Simulation summary

formula & space group & method & result \\
\hline
AuRh3Ti2 & P2/m & DFT-r2SCAN & average nearest-neighbor distance around Au (CN = 12) 2.739 angstrom \\
BeSeTe3Zn3 & Pmm2 & r²SCAN+rVV10 & V/N 25.1 Å^3/atom \\